RPBE run on Ta7Ni6 in R-3m, (0001) surface finished: O adsorption energy (RPBE) = -2.166 eV
RPBE run on orthorhombic Cu2SiTeSe2 in Imm2, no. 44, (010) slab finished: O adsorption energy (RPBE) = 1.23 eV, CO adsorption energy (RPBE) = -0.59 eV, E_ads(O) − E_ads(CO) (RPBE) = 1.82 eV
RPBE run on tetragonal IrU2C2 in I4/mmm, no. 139, (110) slab finished: O adsorption energy (RPBE) = -1.547 eV
RPBE run on orthorhombic Pd2Te in Pnma, no. 62 finished: O adsorption energy (RPBE) = 2.142 eV, OOH adsorption energy (RPBE) = 4.03 eV, E_ads(O) − E_ads(OOH) (RPBE) = -1.89 eV
RPBE run on orthorhombic WTiB in Cmcm, no. 63 finished: O adsorption energy (RPBE) = -1.857 eV
RPBE run on ε-Ti2N in P42/mnm, (110) surface finished: O adsorption energy (RPBE) = -2.984 eV
RPBE run on cubic lead polonide (PbPo) in Fm-3m, no. 225, (110) slab (remark: relaxed again to a volume 8% larger than its try's) finished: O adsorption energy (RPBE) = 1.91 eV, CO adsorption energy (RPBE) = -0.02 eV, E_ads(O) − E_ads(CO) (RPBE) = 1.93 eV
RPBE run on La2Zn12Al5 in R-3m, (10-11) surface finished: O adsorption energy (RPBE) = -0.97 eV, CO adsorption energy (RPBE) = -0.47 eV, E_ads(O) − E_ads(CO) (RPBE) = -0.50 eV
RPBE run on hexagonal RhMnAs in P-62m, no. 189, (11-21) slab finished: O adsorption energy (RPBE) = 0.073 eV
RPBE run on GdNiAl2 in Cmcm, (010) surface finished: O adsorption energy (RPBE) = -2.42 eV
RPBE run on tetragonal AlFe6Ge in P4/mmm, no. 123, (112) slab finished: O adsorption energy (RPBE) = -0.189 eV
RPBE run on β-MoB in Cmcm, (111) surface finished: O adsorption energy (RPBE) = -0.72 eV, C adsorption energy (RPBE) = 1.67 eV, RPBE adsorption energy difference E_ads(C) − E_ads(O) = 2.385 eV
RPBE run on tetragonal Sn2Ni4Sr in I4/mcm, no. 140, (100) slab finished: O adsorption energy (RPBE) = 0.00 eV, OH adsorption energy (RPBE) = -0.68 eV, E_ads(O) − E_ads(OH) (RPBE) = 0.68 eV
RPBE run on tetragonal CoZrBC in P4/nmm, no. 129, (111) slab, slab: large finished: O adsorption energy (RPBE) = -1.04 eV
RPBE run on trigonal Fe4TaHf in P-3m1, no. 164, (0001) slab finished: O adsorption energy (RPBE) = -2.093 eV
RPBE run on hexagonal AlPtMn in P6_3/mmc, no. 194, (11-20) slab, slab: large finished: O adsorption energy (RPBE) = -1.217 eV
RPBE run on rhombohedral Pt2Te3 in R-3m, no. 166, (0001) slab finished: O adsorption energy (RPBE) = 2.32 eV, CO adsorption energy (RPBE) = -0.01 eV, E_ads(O) − E_ads(CO) (RPBE) = 2.331 eV
RPBE run on ZrPtSi in Pnma, (210) surface finished: O adsorption energy (RPBE) = -1.61 eV
RPBE run on jagüéite (Pd3Cu2Se4) finished: O adsorption energy (RPBE) = 1.87 eV
RPBE run on Sc2N in R-3m, (0001) surface finished: O adsorption energy (RPBE) = -3.299 eV
RPBE run on orthorhombic Pd3Te2 in Cmcm, no. 63, (110) slab finished: O adsorption energy (RPBE) = 2.372 eV, OOH adsorption energy (RPBE) = 4.56 eV, E_ads(O) − E_ads(OOH) (RPBE) = -2.19 eV
RPBE run on Fe9CoAl4 in R-3m, (11-20) surface, slab: large finished: O adsorption energy (RPBE) = -0.828 eV
RPBE run on KPd5As3 in Cmcm (remark: +0.62 eV on another face) finished: O adsorption energy (RPBE) = 0.89 eV
RPBE run on tetragonal SnIn2Y in P4/mmm, no. 123, (111) slab finished: O adsorption energy (RPBE) = -0.47 eV, CO adsorption energy (RPBE) = -0.72 eV, E_ads(O) − E_ads(CO) (RPBE) = 0.25 eV
RPBE run on orthorhombic Co3Mn5 in Cmmm, no. 65, (100) slab finished: O adsorption energy (RPBE) = -1.052 eV
RPBE run on MoSi2-type PdZr2 in I4/mmm, no. 139, (001) slab finished: O adsorption energy (RPBE) = -2.26 eV, CO adsorption energy (RPBE) = -1.67 eV, E_ads(O) − E_ads(CO) (RPBE) = -0.598 eV
RPBE run on tetragonal CuMnZr4 in P4/mcc, no. 124, (110) slab, slab: large finished: O adsorption energy (RPBE) = -2.235 eV
RPBE run on orthorhombic Zn2NiSr3 in Pnma, no. 62, (101) slab (remark: relaxed again to a volume 9% larger than its try's) finished: O adsorption energy (RPBE) = -1.97 eV
RPBE run on hexagonal Zr2Sc3Sb3 in P6_3/mcm, no. 193, (0001) slab finished: O adsorption energy (RPBE) = -2.82 eV
RPBE run on orthorhombic barium digermanide, (210) slab finished: O adsorption energy (RPBE) = -0.42 eV, CO adsorption energy (RPBE) = -0.20 eV, E_ads(O) − E_ads(CO) (RPBE) = -0.22 eV
RPBE run on monoclinic BeZr2As in P2_1/m, no. 11, (10-1) slab, slab: large finished: O adsorption energy (RPBE) = -2.054 eV
RPBE run on fluorite-type CoSi2 in Fm-3m, (111) surface finished: O adsorption energy (RPBE) = 0.11 eV, N adsorption energy (RPBE) = 0.75 eV, RPBE adsorption energy difference E_ads(N) − E_ads(O) = 0.635 eV